Simulation summary

compound, system, functional, remark, ΔE_ads (negative means binding) [eV]
HCl on Si(111) terminated by one H atom per surface Si atom, "intact molecule, surface coverage 0.87 nm^-2", HSE06-D3//r2SCAN+rVV10, not checked against measurements, -0.17